Calculated properties

We ran DFT (PBEsol) on CoIr₃Ge₂ in P-6m2 (fixed PtIr₃Ge₂ cell) and found that its theoretical E_gap is 0.00 eV.